Computed values

Calculations on a (11-20)-oriented BaIrRhCu surface [R3m] (film 6.5 angstroms in thickness) with DFT-PBEsol yield a total magnetic moment per atom of 0.00 μ_B/atom.